Simulation summary

When cubic iron germanide (Fe13Ge3) (Pm-3m, no. 221) is calculated with OFR2, the magnetization M is 1.72 μB per atom.